Calculated properties

- O vacancy near the amorphous Al2O3/β-Ga2O3(-201) interface, 3.1 Å into the β-Ga2O3 from interface 2, at a site bonded to 3 Ga: hybrid DFT (HSE06) (remark: one site in one model; a metastable level; this method missed its lab check) vertical level above valence band of β-Ga2O3 (charge +1 to 0) 4.23 eV, relaxation energy after the vertical transition from charge +1 to 0 1.13 eV, vertical level above valence band of β-Ga2O3 (charge 0 to +1) 1.68 eV, relaxation energy after the vertical transition from charge 0 to +1 1.42 eV, total mass-weighted displacement, +1/0 4.3 amu^½ Å